DFT results

When VRuCo2 (P4/mmm) is calculated with HSEsol, the D(E) averaged from about 0.2 eV below to about 0.2 eV above EF is 0.525 states/eV per atom and the mean Fermi velocity ⟨vF⟩ is 5.395 10⁵ m/s. When Hf2Mo (C2/m) is calculated with LDA, the calculated energy band gap is 0.0 eV.